First-principles data

Ta2WH2 (No. 139) / the learned potential PET-MAD, at its own relaxed structure and not DFT's / atomic volume predicted by a machine-learning interatomic potential: 11.34 Å³ per atom / E_f (MLIP): -0.135 eV per atom / MLIP-predicted energy above the convex hull of competing phases: -1 meV atom⁻¹
CaPt4Si4 (No. 87) / the learned potential PET-MAD, at its own relaxed structure and not DFT's / atomic volume predicted by a machine-learning interatomic potential: 17.60 Å³ per atom / E_f (MLIP): -0.848 eV per atom / MLIP-predicted energy above the convex hull of competing phases: 21 meV atom⁻¹